1. orthorhombic Co<sub>6</sub>Ga<sub>5</sub>Ge (Cmmm, #65): HSE density of states within about 0.4 eV of the Fermi energy 0.309 states/eV per atom, spin polarization near the Fermi level -12.93 %, maximum local spin moment 0.995 μ_B
2. rhombohedral Au<sub>2</sub>InSr (R-3m, #166), Pb-for-In substitution (PbIn), 1 in 8: r²SCAN+rVV10 density of states within about 0.4 eV of the Fermi energy 0.437 states/eV per atom
3. Y4AsSe3 (Cmmm), I substituting for Se (site 1 of 2), 1 in 12: GGA-PBEsol density of states within about 0.4 eV of the Fermi energy 0.425 states/eV per atom
4. monoclinic Al<sub>2</sub>CFe<sub>2</sub>La<sub>2</sub> (C2/m, #12): r²SCAN+rVV10+SOC density of states within about 0.4 eV of the Fermi energy 0.708 states/eV per atom
5. rhombohedral AuPt (R-3m, #166), Ni-for-Pt substitution (NiPt), 1 in 16: r²SCAN density of states within about 0.4 eV of the Fermi energy 0.680 states/eV per atom
6. tetragonal AsFe<sub>2</sub>Ni (I4/mmm, #139), Sn-for-As substitution (SnAs), 1 in 9: r²SCAN density of states within about 0.4 eV of the Fermi energy 0.426 states/eV per atom, spin polarization near the Fermi level -18.56 %, net spin magnetisation per cell 52.88 μ_B, maximum local spin moment 2.907 μ_B
7. ReCoSi (P-62m): SCAN+rVV10 density of states within about 0.4 eV of the Fermi energy 0.697 states/eV per atom
8. trigonal GaMg<sub>2</sub> (P31c, #159), Si-for-Ga substitution (SiGa) (9-fold site), 1 in 18: LDA (remark: doubtful: the cells may differ in a second way, such as a distortion that only some of them made, so their differences needn't come from the stated change) density of states within about 0.4 eV of the Fermi energy 0.333 states/eV per atom
9. pyrite-type PdSe<sub>2</sub>, Pb-for-Pd substitution (PbPd), 1 in 8: HISS density of states within about 0.4 eV of the Fermi energy 0.410 states/eV per atom
10. rock-salt SeZn: WC+SOC density of states within about 0.4 eV of the Fermi energy 0.372 states/eV per atom
11. Sr2NiCuSb2 (P-6m2), neutral Ni vacancy, 24-atom cell: LDA (remark: doubtful) density of states within about 0.4 eV of the Fermi energy 0.449 states/eV per atom
12. monoclinic Hf<sub>2</sub>Se<sub>3</sub>TaTe<sub>3</sub> (Cm, #8), neutral Te vacancy (VTe) (next to 2 Hf and 1 Ta), 27-atom cell: rVV10 density of states within about 0.4 eV of the Fermi energy 0.504 states/eV per atom
13. rhombohedral Au<sub>4</sub>InP<sub>10</sub> (R3m, #160), neutral interstitial N atom (N<sub>i</sub>), 30-atom cell: r²SCAN-L density of states within about 0.4 eV of the Fermi energy 0.239 states/eV per atom
14. MoVS3Se (Pmm2), neutral V vacancy (next to 2 S and 4 Se), 24-atom cell: rVV10 density of states within about 0.4 eV of the Fermi energy 0.603 states/eV per atom
15. Pt2Al3 (P-3m1): r²SCAN+rVV10 density of states within about 0.4 eV of the Fermi energy 0.180 states/eV per atom
16. cubic CuF<sub>6</sub>Fr<sub>2</sub> (Fm-3m, #225), Cl-for-F substitution (ClF), 1 in 24: GGA-PBEsol (remark: doubtful: the cells may differ in a second way, such as a distortion that only some of them made, so their differences needn't come from the stated change) density of states within about 0.4 eV of the Fermi energy 0.352 states/eV per atom
17. rhombohedral TaTe<sub>8</sub>Zr<sub>3</sub> (R-3m, #166): rVV10 density of states within about 0.4 eV of the Fermi energy 0.466 states/eV per atom, Hill-averaged shear modulus G<sub>H</sub> 12.85 GPa, Young's modulus E in the Hill approximation 33.52 GPa, C<sub>11</sub> 67.76 GPa, C<sub>12</sub> 16.97 GPa, C<sub>13</sub> 13.09 GPa
18. cubic AgAl<sub>7</sub> (Fm-3m, #225), Pd-for-Ag substitution (PdAg), 1 in 4: mBEEF density of states within about 0.4 eV of the Fermi energy 0.334 states/eV per atom
19. tetragonal BiIn (P4/nmm, #129), Si-for-Bi substitution (SiBi), 6.25% Si: LDA density of states within about 0.4 eV of the Fermi energy 0.340 states/eV per atom
20. tetragonal MgSc<sub>2</sub>Zn (P4mm, #99): r²SCAN+rVV10 density of states within about 0.4 eV of the Fermi energy 0.885 states/eV per atom
21. PdSe (P42/mmc): AM05 density of states within about 0.4 eV of the Fermi energy 0.522 states/eV per atom
22. hexagonal BaGe<sub>4</sub>Rh<sub>6</sub> (P-6m2, #187), neutral Ge vacancy (VGe) (10-fold site), 33-atom cell: HSE12s density of states within about 0.4 eV of the Fermi energy 0.399 states/eV per atom
23. orthorhombic Al<sub>4</sub>CrHf (Pmma, #51): r²SCAN+rVV10 density of states within about 0.4 eV of the Fermi energy 0.426 states/eV per atom, spin polarization near the Fermi level -28.79 %, maximum local spin moment 1.846 μ_B
24. MoReS2Te2 (Imm2), neutral antisite S on the Re sublattice, 24-atom simulation cell: LAK density of states within about 0.4 eV of the Fermi energy 0.339 states/eV per atom
25. Ti2WCu (P4/mmm), neutral Ti vacancy, 32-atom cell: GGA-PBEsol density of states within about 0.4 eV of the Fermi energy 0.986 states/eV per atom
26. Hf2TaSe6 (R-3): r²SCAN+rVV10 density of states within about 0.4 eV of the Fermi energy 0.381 states/eV per atom
27. hexagonal GeNbPt (P-6m2, #187): LDA density of states within about 0.4 eV of the Fermi energy 0.683 states/eV per atom
28. Al<sub>2</sub>CuO<sub>4</sub> spinel, Re-for-Al substitution (ReAl), 1 in 8: AM05 density of states within about 0.4 eV of the Fermi energy 0.571 states/eV per atom, net spin magnetisation per cell 0.008 μ_B, maximum local spin moment 0.003 μ_B
29. ScCu4ZnAl2 (P4/mmm), Sn substituting for Al (8-fold site), 1 in 8: HSE (remark: doubtful: it relaxed to a cell whose proportions differ from the given one's by over 8%) density of states within about 0.4 eV of the Fermi energy 0.259 states/eV per atom
30. rhombohedral Hf<sub>5</sub>N<sub>8</sub>Sc<sub>3</sub> (R-3m, #166), neutral Hf on the Sc site (HfSc), 32-atom cell: HSE12s density of states within about 0.4 eV of the Fermi energy 0.229 states/eV per atom
31. monoclinic Ge<sub>6</sub>Pd<sub>3</sub>Pt<sub>5</sub>Si<sub>2</sub> (Pm, #6), neutral Pd on the Pt site (PdPt) (next to 5 Ge, 2 Pd, 2 Pt and 1 Si), 32-atom cell: r²SCAN density of states within about 0.4 eV of the Fermi energy 0.268 states/eV per atom
32. tetragonal Ge<sub>4</sub>HfNi<sub>2</sub>Zr (P4mm, #99): HSE density of states within about 0.4 eV of the Fermi energy 0.424 states/eV per atom